Calculated properties

crystal & space group & system & theory & remark & segregation energy at the site closest to the fault plane (negative = bound) [eV] & minimum segregation energy among sites near the fault, negative if attractive [eV] \\
\hline
Re & P6_3/mmc & Au replacing Re at the I2 fault, (0001) plane, & RPBE on r2SCAN geometries & not checked against measurements & 0.189 & 0.030 \\